DFT results

DFT-HSE06 predicts that Na2RbP [Fm-3m, #225] has a calculated VBM–CBM gap of 1.60 eV.